Calculated properties

We ran HSE06+D3(BJ) on a neutral S vacancy (site 4 of 4) in TaWV2S8 (P-6m2) (36-atom cell, from the pure elements) (remark: doubtful: it includes the strain energy of another functional's geometry) and found that its formation energy is 4.35 eV. When a neutral Ti vacancy in Ti3Ta2Ge3 (P63/mcm) (32-atom cell, from the pure elements) is calculated with PBEsol, the formation energy is 2.67 eV. We ran PBEsol on a neutral vacant Ge site (next to 3 Ge and 1 Si) in orthorhombic ordered Sn0.125Ge0.625Si0.25 (Pmm2, #25) (supercell size: 32 atoms, reference: pure elements) and found that its formation energy is 2.67 eV. When a neutral Ti-on-Ir antisite in Ti2IrRh9 (P4/mmm) (48-atom cell, from the pure elements) is calculated with HSE06 (remark: doubtful: it includes the strain energy of another functional's geometry), the formation energy is -3.34 eV. We ran SevenNet-l3i5 (machine-learned potential) on a neutral vacant Ni site in hexagonal Ni3Zn4 (P6_3/m, #176) (Ni-rich limit, 28-atom supercell) and found that its formation energy is 0.70 eV. We ran MACE-MPA-0 (machine-learned potential) on a neutral H interstitial in CuIn4AlO8 (F-43m) (28-atom cell, from the pure elements) and found that its formation energy is 0.20 eV. We ran PBEsol on a neutral vacant C site (next to 6 V) in rhombohedral Zr3V2C5 (R-3m, #166) (supercell size: 40 atoms, reference: pure elements) and found that its formation energy is -0.40 eV. We ran vdW-DF on a neutral vacant Ge site (site 1 of 2) in monoclinic ordered Zr0.5Ti0.5Ge2O6 (C2, #5) (supercell size: 36 atoms, reference: pure elements) (remark: doubtful: it includes the strain energy of another functional's geometry) and found that its formation energy is 8.24 eV. When a neutral Zn-on-Au antisite (site 2 of 3) in tetragonal Ba2Au4ZnGe3 (P-4m2, #115) (supercell size: 30 atoms, reference: pure elements) is calculated with PET-OMAD-S (machine-learned potential), the formation energy is 0.17 eV. We ran LDA on neutral interstitial Ca in tetragonal Ca8BiSb5 (I-4, #82) (supercell size: 28 atoms, reference: pure elements) (remark: doubtful: it includes the strain energy of another functional's geometry) and found that its formation energy is -0.20 eV. When a neutral O interstitial in SnGe4SSe4 (Cm) (30-atom cell, from the pure elements) is calculated with HSE06 (remark: doubtful: it includes the strain energy of another functional's geometry), the formation energy is -0.37 eV. We ran r2SCAN on a neutral interstitial H atom in tetragonal SrNi4SbAs2 (P4/mmm, #123) (supercell size: 32 atoms, reference: pure elements) and found that its formation energy is 0.42 eV.